Relaxed structures from a DFT study of interstitial F at the perfect 60° dislocation in Si (Fd-3m)

They can include metastable forms and reference structures, such as a clean host or a free molecule. Learned potentials proposed many of the starting structures, and made any amorphous part.

The defect in the dipole's cell (FSi576, net moment 1 μB), relaxed in r2SCAN:
577
Lattice="18.2425 -18.9558 -1.0481 21.6862 18.9558 0.6063 0 0 15.3992" pbc="T T T"
Si 17.622 -2.761 -0.057
Si 23.816 -0.407 -0.148
Si 25.94 0.476 -0.088
Si 19.824 -16.201 0.008
Si 22.109 -15.401 0.022
Si 15.473 -3.597 0.009
Si 22.098 -3.561 -0.026
Si 24.307 -2.744 -0.001
Si 15.472 -15.433 0.06
Si 15.633 -13.081 0.131
Si 22.273 -13.033 0.072
Si 17.84 -12.251 0.087
Si 24.547 -12.27 0.114
Si 17.888 -9.891 0.106
Si 24.592 -9.875 0.112
Si 20.098 -9.086 0.084
Si 13.497 -6.833 0.144
Si 20.044 -6.723 0.054
Si 26.836 -6.649 0.129
Si 15.638 -5.95 0.088
Si 22.255 -5.926 0.055
Si 11.296 -3.179 0.143
Si 13.539 -9.151 0.172
Si 26.847 -9.074 0.172
Si 29.088 -5.758 0.195
Si 29.075 -3.307 0.156
Si 11.341 -9.884 0.338
Si 10.89 -0.931 0.332
Si 31.51 -2.63 0.368
Si 9.126 -6.145 0.478
Si 38.8 -0.425 0.514
Si 32.133 -0.304 0.491
Si 34.448 0.408 0.515
Si 6.912 -6.789 0.597
Si 9.142 -3.858 0.585
Si 34.933 2.737 0.719
Si 4.989 -2.746 0.752
Si 30.819 3.839 0.897
Si 33.028 6.765 0.876
Si 5.435 -0.411 0.967
Si 7.709 0.311 1.038
Si 1.149 0.412 0.973
Si 30.814 6.125 1
Si 8.4 2.621 1.134
Si 28.599 9.86 1.128
Si 28.7 3.05 1.251
Si 10.84 3.292 1.343
Si 10.84 5.747 1.299
Si 26.462 6.766 1.284
Si 13.085 9.065 1.319
Si 26.411 9.096 1.277
Si 24.303 13.063 1.341
Si 17.675 5.914 1.433
Si 24.3 5.935 1.387
Si 13.092 6.639 1.362
Si 19.887 6.71 1.427
Si 19.836 9.073 1.398
Si 15.341 9.866 1.376
Si 22.047 9.876 1.37
Si 22.096 12.235 1.392
Si 15.387 12.262 1.376
Si 17.663 13.023 1.414
Si 24.458 15.415 1.415
Si 15.619 2.727 1.497
Si 22.308 2.745 1.535
Si 17.826 3.548 1.515
Si 24.458 3.587 1.474
Si 17.83 15.391 1.464
Si 20.117 16.188 1.475
Si 29.122 0.823 1.565
Si 13.97 -0.456 1.677
Si 20.52 -0.415 1.737
Si 16.108 0.39 1.667
Si 22.692 0.402 1.75
Si 27.181 -0.336 1.828
Si 18.755 -15.4 1.943
Si 18.75 -3.568 1.885
Si 14.373 -2.807 1.928
Si 20.933 -2.761 1.877
Si 16.517 -16.237 1.963
Si 18.928 -13.04 2.001
Si 21.166 -12.239 1.997
Si 21.216 -9.872 2.008
Si 16.796 -9.096 2.037
Si 23.454 -9.084 2.027
Si 16.735 -6.743 2.014
Si 23.413 -6.705 1.992
Si 18.919 -5.928 1.971
Si 25.646 -5.893 2.032
Si 12.361 -3.907 2.047
Si 25.528 -3.513 1.958
Si 27.773 -2.644 2.03
Si 14.583 -12.257 2.067
Si 14.613 -9.921 2.094
Si 27.973 -9.919 2.116
Si 30.226 -6.616 2.144
Si 12.433 -6.19 2.122
Si 32.517 -5.877 2.25
Si 10.236 -9.165 2.3
Si 32.637 -3.489 2.289
Si 34.985 -2.758 2.349
Si 10.228 -6.864 2.363
Si 35.485 -0.424 2.426
Si 37.762 0.382 2.448
Si 31.261 0.7 2.438
Si 5.864 -5.966 2.543
Si 8.122 -2.952 2.545
Si 5.936 -3.639 2.644
Si 33.98 3.623 2.676
Si 10.842 -0.898 2.776
Si 31.779 2.959 2.779
Si 34.066 5.952 2.774
Si 2.194 -0.399 2.896
Si 4.48 0.406 2.935
Si 8.565 -0.67 2.958
Si 4.955 2.743 2.994
Si 29.717 6.828 2.967
Si 29.697 9.13 3.028
Si 7.3 3.466 3.061
Si 7.42 5.858 3.095
Si 27.561 6.013 3.203
Si 9.708 6.601 3.201
Si 11.961 9.906 3.227
Si 25.318 9.913 3.197
Si 25.348 12.245 3.244
Si 12.146 2.627 3.324
Si 27.67 3.677 3.281
Si 14.283 5.88 3.308
Si 16.518 6.695 3.344
Si 23.193 6.728 3.31
Si 16.48 9.075 3.31
Si 23.138 9.081 3.287
Si 18.719 9.861 3.323
Si 18.772 12.229 3.334
Si 21.013 13.028 3.327
Si 25.567 2.784 3.405
Si 14.392 3.497 3.385
Si 21.173 3.558 3.44
Si 21.008 5.916 3.356
Si 21.19 15.389 3.387
Si 23.433 16.22 3.367
Si 12.684 0.307 3.505
Si 18.989 2.75 3.461
Si 17.212 -0.422 3.636
Si 19.374 0.402 3.632
Si 23.897 -0.399 3.7
Si 26.062 0.472 3.724
Si 22.1 -3.557 3.824
Si 17.63 -2.765 3.8
Si 19.823 -16.198 3.856
Si 15.48 -15.43 3.904
Si 22.105 -15.394 3.87
Si 22.272 -13.028 3.92
Si 17.845 -12.25 3.936
Si 20.1 -9.085 3.932
Si 20.046 -6.72 3.901
Si 15.639 -5.954 3.943
Si 22.258 -5.924 3.903
Si 15.484 -3.6 3.854
Si 11.218 -2.998 3.856
Si 24.314 -2.744 3.851
Si 15.636 -13.075 3.972
Si 24.545 -12.265 3.961
Si 17.889 -9.89 3.955
Si 24.592 -9.873 3.961
Si 26.848 -9.074 4.022
Si 13.511 -6.87 4.049
Si 26.838 -6.649 3.98
Si 29.091 -5.763 4.045
Si 29.083 -3.314 4.007
Si 13.545 -9.179 4.052
Si 11.339 -9.901 4.193
Si 31.521 -2.65 4.213
Si 9.135 -6.096 4.315
Si 32.158 -0.336 4.306
Si 6.92 -6.755 4.438
Si 9.133 -3.798 4.41
Si 38.806 -0.43 4.359
Si 34.464 0.404 4.359
Si 5.014 -2.748 4.617
Si 34.943 2.738 4.567
Si 33.019 6.748 4.733
Si 1.135 0.416 4.812
Si 30.807 3.797 4.769
Si 5.535 -0.423 4.858
Si 30.804 6.094 4.856
Si 7.879 0.29 4.976
Si 8.432 2.627 4.995
Si 28.599 9.893 4.973
Si 26.432 6.84 5.093
Si 26.398 9.155 5.103
Si 10.855 3.3 5.203
Si 10.847 5.751 5.154
Si 24.298 5.94 5.227
Si 13.097 6.64 5.214
Si 13.088 9.065 5.171
Si 19.835 9.073 5.248
Si 15.344 9.863 5.228
Si 22.048 9.878 5.219
Si 22.097 12.238 5.243
Si 15.392 12.255 5.229
Si 24.308 13.059 5.193
Si 15.606 2.728 5.343
Si 28.721 2.963 5.261
Si 24.452 3.585 5.316
Si 17.67 5.912 5.283
Si 19.884 6.709 5.277
Si 17.666 13.017 5.263
Si 17.835 15.383 5.313
Si 24.473 15.415 5.273
Si 20.118 16.184 5.322
Si 22.302 2.753 5.376
Si 17.82 3.544 5.363
Si 13.835 -0.501 5.499
Si 15.999 0.379 5.501
Si 20.538 -0.413 5.567
Si 22.7 0.41 5.564
Si 18.755 -3.57 5.739
Si 20.937 -2.76 5.727
Si 27.24 -0.322 5.702
Si 16.523 -16.232 5.812
Si 18.761 -15.401 5.795
Si 21.168 -12.239 5.85
Si 23.414 -6.704 5.843
Si 18.927 -5.928 5.822
Si 12.289 -3.736 5.81
Si 25.535 -3.508 5.808
Si 14.375 -2.808 5.766
Si 18.93 -13.04 5.852
Si 14.599 -12.272 5.921
Si 21.217 -9.871 5.859
Si 16.802 -9.093 5.888
Si 23.455 -9.083 5.878
Si 16.744 -6.739 5.864
Si 12.386 -6.06 5.937
Si 25.648 -5.889 5.884
Si 27.783 -2.638 5.878
Si 14.631 -9.946 5.954
Si 27.974 -9.914 5.967
Si 30.23 -6.612 5.998
Si 10.24 -9.141 6.14
Si 32.521 -5.876 6.102
Si 32.648 -3.49 6.143
Si 10.22 -6.839 6.202
Si 34.996 -2.76 6.197
Si 35.512 -0.428 6.268
Si 37.783 0.383 6.295
Si 31.385 0.661 6.254
Si 5.88 -5.955 6.4
Si 8.184 -2.949 6.419
Si 29.099 0.883 6.391
Si 5.98 -3.626 6.509
Si 34.01 3.629 6.531
Si 31.823 2.948 6.629
Si 34.079 5.955 6.626
Si 2.167 -0.398 6.726
Si 4.437 0.416 6.745
Si 4.951 2.748 6.836
Si 29.707 6.859 6.802
Si 8.768 -0.725 6.916
Si 7.298 3.481 6.902
Si 7.418 5.868 6.941
Si 29.699 9.158 6.866
Si 27.504 6.171 7.023
Si 27.572 3.887 7.059
Si 9.707 6.608 7.05
Si 23.14 9.084 7.135
Si 11.963 9.909 7.078
Si 25.322 9.917 7.056
Si 25.36 12.251 7.1
Si 12.15 2.596 7.184
Si 25.558 2.795 7.244
Si 14.39 3.488 7.24
Si 14.281 5.874 7.162
Si 21.01 5.918 7.205
Si 16.516 6.691 7.197
Si 23.195 6.73 7.156
Si 16.479 9.071 7.162
Si 18.718 9.859 7.174
Si 18.769 12.227 7.187
Si 21.009 13.026 7.178
Si 21.181 15.386 7.237
Si 23.42 16.218 7.21
Si 18.988 2.75 7.307
Si 21.172 3.558 7.287
Si 17.206 -0.418 7.448
Si 12.749 0.282 7.429
Si 23.82 -0.398 7.526
Si 19.378 0.402 7.455
Si 25.961 0.45 7.528
Si 17.621 -2.759 7.642
Si 19.828 -16.202 7.711
Si 22.111 -15.401 7.724
Si 15.473 -3.595 7.709
Si 22.102 -3.557 7.673
Si 24.31 -2.735 7.695
Si 15.496 -15.428 7.761
Si 15.644 -13.077 7.83
Si 22.275 -13.032 7.773
Si 24.548 -12.268 7.814
Si 17.848 -12.247 7.787
Si 17.892 -9.888 7.806
Si 24.594 -9.872 7.813
Si 20.102 -9.083 7.783
Si 13.499 -6.828 7.843
Si 20.047 -6.72 7.754
Si 26.843 -6.643 7.831
Si 15.64 -5.947 7.787
Si 22.258 -5.922 7.754
Si 11.297 -3.175 7.842
Si 13.542 -9.145 7.871
Si 26.85 -9.07 7.873
Si 29.096 -5.75 7.898
Si 29.095 -3.294 7.858
Si 11.343 -9.873 8.036
Si 10.89 -0.928 8.033
Si 31.545 -2.627 8.061
Si 9.126 -6.138 8.178
Si 38.809 -0.428 8.223
Si 32.267 -0.324 8.15
Si 34.534 0.399 8.217
Si 6.911 -6.777 8.296
Si 9.142 -3.853 8.285
Si 34.968 2.737 8.418
Si 4.988 -2.748 8.454
Si 30.802 3.863 8.575
Si 33.03 6.778 8.572
Si 5.432 -0.411 8.668
Si 7.707 0.311 8.738
Si 1.155 0.409 8.678
Si 30.813 6.146 8.685
Si 29.079 0.918 8.834
Si 8.399 2.62 8.834
Si 28.594 9.875 8.828
Si 28.644 3.168 8.952
Si 10.84 3.292 9.044
Si 10.841 5.747 9
Si 26.419 6.847 8.982
Si 13.086 9.066 9.023
Si 26.389 9.156 8.978
Si 24.304 13.059 9.043
Si 17.676 5.915 9.133
Si 24.289 5.939 9.081
Si 13.093 6.639 9.064
Si 19.888 6.71 9.127
Si 19.837 9.074 9.099
Si 15.343 9.864 9.081
Si 22.049 9.877 9.07
Si 22.095 12.236 9.092
Si 15.39 12.258 9.085
Si 17.666 13.02 9.117
Si 24.457 15.413 9.116
Si 15.62 2.728 9.197
Si 22.293 2.752 9.227
Si 17.828 3.55 9.214
Si 24.442 3.585 9.158
Si 17.835 15.388 9.172
Si 20.121 16.187 9.178
Si 13.972 -0.454 9.379
Si 20.517 -0.413 9.424
Si 16.11 0.391 9.368
Si 22.685 0.409 9.424
Si 27.198 -0.267 9.474
Si 18.76 -15.399 9.646
Si 18.751 -3.567 9.583
Si 14.374 -2.804 9.629
Si 20.933 -2.759 9.573
Si 16.524 -16.236 9.67
Si 18.931 -13.038 9.702
Si 21.169 -12.236 9.698
Si 21.22 -9.867 9.708
Si 16.798 -9.094 9.736
Si 23.457 -9.076 9.727
Si 16.736 -6.741 9.713
Si 23.42 -6.696 9.691
Si 18.92 -5.926 9.67
Si 25.653 -5.874 9.731
Si 12.362 -3.904 9.747
Si 25.545 -3.488 9.652
Si 27.784 -2.588 9.716
Si 14.586 -12.254 9.762
Si 14.615 -9.919 9.792
Si 27.974 -9.916 9.817
Si 12.435 -6.186 9.821
Si 30.225 -6.606 9.851
Si 10.238 -9.156 9.998
Si 32.516 -5.868 9.956
Si 32.637 -3.478 10.001
Si 31.229 0.727 9.951
Si 10.229 -6.857 10.062
Si 34.987 -2.756 10.054
Si 5.863 -5.965 10.248
Si 8.122 -2.951 10.246
Si 35.501 -0.426 10.152
Si 37.772 0.382 10.161
Si 5.936 -3.638 10.346
Si 31.782 2.958 10.427
Si 33.983 3.626 10.356
Si 10.842 -0.897 10.477
Si 34.068 5.955 10.464
Si 2.193 -0.401 10.604
Si 4.48 0.405 10.639
Si 8.565 -0.669 10.659
Si 4.955 2.743 10.696
Si 29.715 6.843 10.655
Si 29.698 9.143 10.724
Si 7.3 3.467 10.762
Si 7.42 5.859 10.796
Si 27.59 3.804 10.916
Si 27.529 6.109 10.881
Si 9.708 6.603 10.901
Si 11.961 9.912 10.929
Si 25.313 9.922 10.92
Si 12.148 2.627 11.024
Si 14.285 5.88 11.009
Si 16.52 6.694 11.047
Si 23.191 6.728 11.01
Si 16.481 9.074 11.014
Si 23.137 9.081 10.989
Si 18.721 9.86 11.026
Si 18.773 12.228 11.039
Si 25.346 12.251 10.956
Si 21.014 13.027 11.03
Si 25.54 2.801 11.099
Si 14.394 3.497 11.086
Si 21.171 3.558 11.141
Si 21.007 5.917 11.059
Si 21.19 15.388 11.093
Si 23.434 16.216 11.071
Si 12.685 0.307 11.206
Si 18.989 2.75 11.162
Si 17.22 -0.421 11.336
Si 19.383 0.403 11.331
Si 23.878 -0.388 11.367
Si 26.031 0.482 11.387
Si 22.102 -3.553 11.52
Si 17.632 -2.764 11.499
Si 24.314 -2.733 11.541
Si 19.823 -16.198 11.561
Si 15.47 -15.427 11.602
Si 22.105 -15.393 11.572
Si 22.272 -13.027 11.621
Si 17.842 -12.25 11.635
Si 20.1 -9.083 11.631
Si 20.047 -6.719 11.599
Si 15.64 -5.953 11.643
Si 22.259 -5.921 11.601
Si 15.486 -3.599 11.554
Si 11.218 -2.998 11.557
Si 15.632 -13.074 11.67
Si 24.545 -12.263 11.661
Si 17.889 -9.889 11.655
Si 24.592 -9.87 11.66
Si 26.848 -9.069 11.72
Si 13.513 -6.868 11.748
Si 26.838 -6.643 11.678
Si 29.085 -5.74 11.746
Si 29.074 -3.282 11.702
F 29.258 -0.067 11.711
Si 13.547 -9.177 11.75
Si 11.342 -9.896 11.889
Si 31.507 -2.601 11.906
Si 9.135 -6.098 12.016
Si 32.076 -0.251 11.952
Si 34.413 0.422 12.047
Si 6.922 -6.759 12.141
Si 9.133 -3.799 12.11
Si 38.801 -0.429 12.075
Si 5.015 -2.749 12.32
Si 34.929 2.743 12.258
Si 30.823 3.814 12.42
Si 33.026 6.755 12.423
Si 1.132 0.417 12.52
Si 30.813 6.104 12.537
Si 5.537 -0.424 12.56
Si 7.88 0.29 12.677
Si 8.433 2.627 12.695
Si 28.601 9.887 12.677
Si 28.704 3.022 12.769
Si 26.438 6.831 12.824
Si 26.402 9.148 12.824
Si 10.856 3.301 12.902
Si 10.847 5.751 12.853
Si 24.297 5.944 12.932
Si 13.097 6.641 12.914
Si 13.087 9.067 12.871
Si 15.343 9.867 12.93
Si 22.049 9.875 12.923
Si 22.098 12.236 12.946
Si 15.388 12.261 12.933
Si 24.309 13.058 12.905
Si 15.608 2.727 13.045
Si 24.442 3.59 13.018
Si 17.672 5.909 12.985
Si 19.886 6.706 12.981
Si 19.836 9.071 12.951
Si 17.664 13.02 12.966
Si 17.83 15.386 13.02
Si 24.474 15.413 12.98
Si 20.115 16.185 13.026
Si 29.053 0.754 13.136
Si 22.297 2.752 13.081
Si 17.823 3.542 13.066
Si 13.838 -0.502 13.2
Si 16.004 0.378 13.201
Si 20.55 -0.412 13.27
Si 22.716 0.411 13.265
Si 18.757 -3.57 13.438
Si 20.939 -2.76 13.425
Si 16.507 -16.232 13.512
Si 18.75 -15.402 13.495
Si 21.165 -12.24 13.549
Si 23.41 -6.705 13.541
Si 18.927 -5.929 13.521
Si 12.288 -3.74 13.51
Si 25.527 -3.51 13.504
Si 14.374 -2.811 13.466
Si 27.067 -0.323 13.459
Si 18.925 -13.041 13.552
Si 14.589 -12.278 13.619
Si 21.214 -9.872 13.558
Si 16.799 -9.096 13.587
Si 23.453 -9.085 13.577
Si 16.744 -6.741 13.564
Si 12.384 -6.065 13.637
Si 25.643 -5.892 13.581
Si 27.761 -2.622 13.583
Si 14.627 -9.951 13.653
Si 27.973 -9.912 13.665
Si 30.224 -6.606 13.692
Si 10.238 -9.152 13.84
Si 32.512 -5.857 13.799
Si 32.628 -3.461 13.836
Si 10.218 -6.848 13.902
Si 34.979 -2.749 13.898
Si 35.455 -0.412 13.968
Si 37.746 0.387 13.998
Si 31.242 0.702 13.987
Si 5.881 -5.96 14.102
Si 8.185 -2.951 14.119
Si 5.982 -3.629 14.21
Si 33.978 3.618 14.221
Si 31.776 2.96 14.319
Si 34.066 5.946 14.322
Si 2.171 -0.396 14.428
Si 4.439 0.417 14.446
Si 4.952 2.749 14.536
Si 29.719 6.831 14.502
Si 8.769 -0.727 14.616
Si 7.299 3.482 14.601
Si 7.418 5.869 14.64
Si 29.7 9.135 14.567
Si 27.629 3.746 14.731
Si 27.542 6.061 14.716
Si 9.707 6.609 14.749
Si 23.143 9.082 14.84
Si 11.961 9.914 14.775
Si 25.33 9.902 14.774
Si 25.364 12.241 14.809
Si 12.15 2.595 14.883
Si 25.551 2.799 14.95
Si 14.39 3.486 14.939
Si 14.281 5.872 14.86
Si 21.014 5.915 14.91
Si 16.515 6.69 14.896
Si 23.199 6.729 14.863
Si 16.478 9.07 14.861
Si 18.717 9.858 14.874
Si 18.769 12.226 14.887
Si 21.008 13.025 14.878
Si 21.181 15.385 14.937
Si 23.419 16.222 14.911
Si 18.992 2.748 15.012
Si 21.177 3.554 14.996
Si 17.213 -0.419 15.149
Si 12.749 0.28 15.128
Si 19.387 0.4 15.16
